Computed values

We ran r²SCAN+rVV10 on Cd1 Mg2 O6 Zn3 [#146] and found that its volume per atom is 12 Å³/atom. When In3 Lu1 (111) [#221] (5.2 Å slab) is calculated with DFT (LDA), the work function Φ is 3.9 eV.